orthorhombic Nb3MoCN2 (space group Imm2, #44)
functional: DFT (PBEsol)
formation energy: -0.85 eV per atom

monoclinic Hf4SiGe3 (space group Pm, #6)
functional: r2SCAN meta-GGA
formation energy: -0.73 eV per atom

AgCd2GaTe4 (space group I-42m)
functional: AM05
formation energy: -0.33 eV per atom

monoclinic InAsS (space group P21/m, #11)
functional: r2SCAN meta-GGA
formation energy: -0.46 eV per atom